According to r²SCAN+rVV10, the reaction Sn-O-H* + TiCl4 → Sn-O-TiCl3* + HCl (next cycle's ligand exchange; following O-H* + SnCl4 → O-SnCl3* + HCl and then O-SnCl3* + H2O → O-SnCl2(OH)* + HCl and then O-SnCl2(OH)* + H2O → O-SnCl(OH)2* + HCl and then O-SnCl(OH)2* + H2O → O-Sn(OH)3* + HCl; the grafted Sn is bonded to one O and one OH of the surface) on hydroxylated α-cristobalite SiO2(101) (single silanols, 4.9 OH/nm²) (periodic cell with a 1.63 nm² cross section) (remark: the starting surface has a lower form) has a TS bond length of the new H-Cl bond of 1.78 Å, a TS bond length of the new Ti-O bond of 1.86 Å, a TS bond length of the scissile O-H bond of 1.06 Å and a TS bond length of the scissile Ti-Cl bond of 3.25 Å.